Compound, Symmetry, Functional, Result
alpha-(UO2)2(C2O4)(OH)2·2H2O, -, r2SCAN+rVV10, elastic tensor component C45 -4.6 GPa; elastic tensor component C46 3.4 GPa; elastic tensor component C56 5.8 GPa
RbLi6IrO6, "R-3m, No. 166", r²SCAN, electric field gradient Vzz at Rb -6.50 ×10²¹ V/m²; quadrupole asymmetry parameter for rubidium 0.29; Rb quadrupolar coupling constant CQ (absolute value) 21.0 MHz; highest Rb NQR frequency 10.6 MHz; electric field gradient Vzz at Li 0.196 ×10²¹ V/m²; quadrupole asymmetry parameter for lithium 0.33
Tl2CeGeSe4, "P2/m, No. 10", r2SCAN+rVV10, ΔE_hull 74 meV atom⁻¹; E_coh per atom 3.90 eV atom⁻¹; density 6.92 g cm⁻³; formation enthalpy with spin-orbit coupling -0.882 eV atom⁻¹
GdYAg2O4, "P-3m1, No. 164", r²SCAN, nearest-neighbour Ag–O distance 2.05 Å; nearest-neighbour Y–O distance 2.29 Å; nearest-neighbour Gd–O distance 2.31 Å
Y3BSe2, Fddd, r²SCAN, worst-axis ρ0λ 193 ×10⁻¹⁶ Ω m²
La4Sb2O, I4/mmm, r2SCAN+rVV10, formation enthalpy -1.75 eV atom⁻¹
GaPSe2S2, "C2, No. 5", HSE, calculated VBM–CBM gap 2.64 eV
Cs4InAsCl12, P4/mmm, r2SCAN+rVV10 shifted to the HSE06 gap, refractive index perpendicular to the c axis at 589 nm 1.88; nc(589 nm) 2.23
Ti2Au3Zn, "P-3m1, No. 164", r²SCAN, "plasma energy 2.83 eV; square root of the mean-square Fermi velocity 3.05 ×10⁵ m/s; λ × ρ0 21.3 ×10⁻¹⁶ Ω m²; ħω_p,min 2.77 eV; maximum plasma frequency 2.95 eV; product of resistivity and electron mean free path along the most favourable axis 19.6 ×10⁻¹⁶ Ω m²"
Co(SCN)2, C2/m, r2SCAN+rVV10, number of electrons in occupied 3d states per Co atom 7.3; VBM-referenced center of mass of the occupied Co 3d partial DOS -2.42 eV; number of electrons in occupied 2p states per C atom 2.1; VBM-referenced center of mass of the occupied C 2p partial DOS -4.97 eV; number of electrons in occupied 2p states per N atom 3.7; VBM-referenced center of mass of the occupied N 2p partial DOS -4.75 eV
CoPd12Cu3, "P4/mmm, No. 123", r²SCAN, magnetic moment at the Co site 2.35 Bohr magnetons
Sc4Sb2PS, "P2/m, No. 10", r²SCAN, calculated VBM–CBM gap 0.00 eV